{"formula": "rhombohedral Mg₃Zn₄Se₇", "sg": "R3", "xc": "LDA", "remark": "doubtful: it includes the strain energy of another functional's geometry", "formation enthalpy [eV per atom]": -0.88}